Calculated properties

NaAgPb2Cl6 (sodium silver lead chloride) (#146) by r²SCAN+rVV10 => electron effective mass 1.80 electron masses
LiInI4 (P21/c) by r²SCAN+rVV10 => shear modulus 7.1 GPa, Young's modulus 17.8 GPa, Poisson ratio 0.25, density 4.61 g/cm³, hydrostatic bulk modulus 11.5 GPa, universal anisotropy index 0.40
intermetallic Ca6Rh2Pt (#71) by r2SCAN => states at the Fermi level 0.56 per eV per atom
Rb2Ca2BiP (P4mm) by r²SCAN shifted to the HSE06 gap+SOC => computed onset above band gap 0.32 eV, onset of direct absorption at 10 per μm 2.29 eV, direct absorption at 589 nm 5.8 per μm, efficiency of an ideal solar cell 0.5 μm thick by direct absorption 25.4 %
Ir3Bi2S2 (C2/m) by r2SCAN => nearest neighbours (Ir–S) 2.30 Å, nearest neighbours (Ir–Bi) 2.77 Å
intermetallic Co12Ni17 (#217) by r2SCAN => electrons per atom (filled shells, Co 3d) 7.7, band centre from the Fermi level (filled shells, Co 3d) -3.21 eV, electrons per atom (filled shells, Ni 3d) 8.8, band centre from the Fermi level (filled shells, Ni 3d) -2.25 eV
Ni7GaSi2 (nickel gallium silicide) (#139) by r2SCAN => field gradient Vzz (Ga) -1.41 ×10²¹ V/m², field gradient's asymmetry (Ga) 0.00, quadrupole coupling size (Ga) 5.81 MHz, highest NQR line (Ga) 2.91 MHz, field gradient Vzz (Si) 0.37 ×10²¹ V/m², field gradient's asymmetry (Si) 0.00
intermetallic FeRh2Cu2 (#166) by r2SCAN => mean Bader basin volume (Fe) 10.2 Å³, mean Bader basin volume (Rh) 15.7 Å³, mean Bader basin volume (Cu) 11.1 Å³
intermetallic Mg5Au4In (#123) by r2SCAN => width of hyperbolic range 0.00 eV, mean interband ε2 from 800 to 2500 nm 48
C12H12AlCl2N (#4) by r²SCAN+rVV10 => electron mass (along b) 2.1 m_e, electron mass (at 7° from the normal to the bc plane) 11 m_e, electron mass (at 7° from c) 36 m_e
Sr4CrRuO8 (Cmmm) by r²SCAN+U => electron mass (along c) 1.8 m_e, electron mass (along a) 1.9 m_e, electron mass (along b) 10 m_e
intermetallic Ba2In2Sn3 (#12), 119Sn Mössbauer spectrum by r2SCAN => mean isomer shift against CaSnO3 or SnO2 2.33 mm/s
Ir2ZrIn (Pmmm) by r2SCAN => quadrupole coupling size (In) 102 MHz, highest NQR line (In) 15.5 MHz
Cr2O2ClF (Pmm2) by r²SCAN+U+rVV10 => energy above hull 51 meV/atom, density 3.96 g/cm³
Ca4AsNTe (Cmcm) by r²SCAN+rVV10 => shear modulus 38.4 GPa, Young's modulus 93.9 GPa, Poisson ratio 0.22, density 3.67 g/cm³, hydrostatic bulk modulus 56.2 GPa, universal anisotropy index 0.26
ScMgCuAg (F-43m) by r2SCAN => unscreened plasma energy of free electrons 5.67 eV, lowest plasmon 11.52 eV, plasmonic quality −ε1/ε2 at 633 nm 0.66, sunlight absorbed by an opaque piece 32 %, daylight through a 10 nm film 44 %, mean interband ε2 from 800 to 2500 nm 29